Computed values

According to hybrid DFT (HSE06), C(B)-Mg(B) in c-BN (charge -1, spin 1/2, about C1 symmetry, nucleus: B with 4 N at 1.54 to 1.57 Å, 2.31 Å from the atom with the most spin) (remark: this charge is never the stable one) has a quadrupole coupling eQVzz/h of ¹¹B of 0.28 MHz, a field-gradient asymmetry η of 0.77, a net spin on the atom (in its Voronoi cell) of 0.021 electrons, a net s spin on the atom (in its PAW sphere) of 0.003 electrons and a net p spin on the atom (in its PAW sphere) of 0.006 electrons.